DFT results

r2SCAN predicts that an extra Ta atom in amorphous W36Si14N50 (relaxed from the largest voids, mean over sites) (remark: a learned potential made the glass) has a Bader charge of Ta (at the easiest hop's saddle) of 1.99 e, a Bader volume of Ta (at the easiest hop's saddle) of 13.5 Å³, a magnetic moment of Ta (at the easiest hop's saddle) of 0 μB and a distance from Ta to its nearest atom (at the easiest hop's saddle) of 1.97 Å.
r2SCAN on r2SCAN+rVV10 geometries predicts that a surface Ta atom (bonded to 5 N, and to Cl of the adsorbate; 0.5 Å below the adsorbate-free surface's top heavy atom) beside adsorbed atomic Cl on bare cubic TaN(100), distorted (coverage 0.65 per nm²) (remark: the thin slab distorts; the surface is metastable, as it has a lower form) has a Bader charge of Ta (ground state) of 1.99 e and a Bader charge of Ta (with the core hole, counting its charge) of 1.48 e.
r2SCAN predicts that Ta on Hf's site next to a vacancy of Zr in HfZrO4 in Pc (polar orthorhombic phase, Hf and Zr in alternate (001) planes, charge -1, atom: Ta with 7 O at 1.90 to 2.29 Å, part of the defect) has a Bader charge of Ta (ground state) of 2.91 e.
r2SCAN gives a Ta atom (bonded to 6 N at 2.13 to 2.30 Å; 4.4 Å into the electrode from the electrode's outer plane) in a stack of Al$_2$O$_3$ (amorphous) contacted on both sides by TaN(001) (remark: one small model of the interface; the stack has a lower, rebuilt form) a Bader charge of Ta (ground state) of 1.96 e.
r2SCAN gives one excess Ta atom in MoN in Pnma (having taken the site of one Mo, which it pushed off) a Bader charge of Ta of 2.01 e, a magnetic moment of Ta of 0 μB, a relaxation volume of 25.1 Å³, a shortest Ta-N distance of 2.13 Å and a shortest Ta-Mo distance of 2.70 Å.
r2SCAN on r2SCAN+rVV10 geometries predicts that a surface Ta atom (bonded to 10 Ta, and to F and W of the adsorbate; level with the adsorbate-free surface's top heavy atom) beside reacted WF6 (split into F4W (on Ta) and 2 × F (on Ta)) on bare Ta(110) (coverage 0.81 per nm²) (remark: other products may be lower) has a Bader charge of Ta (ground state) of 0.42 e and a Bader charge of Ta (with the core hole, counting its charge) of -0.32 e.
r2SCAN predicts that a single interstitial Ta atom in a-Al$_2$O$_3$ (charge 0, mean over cells' lowest sites) (remark: a learned potential made the glass) has a Bader charge of Ta of 0.73 e and a net spin moment of 1 μB.
r2SCAN gives the tantalum interstitial (Ta$_\text{i}$) in m-HfO$_2$ (charge +3, atom: Ta with 7 O at 2.03 to 2.35 Å and 1 Hf at 2.52 Å, part of the defect) (remark: the ground state's spin is unsure) a Bader charge of Ta (ground state) of 2.17 e.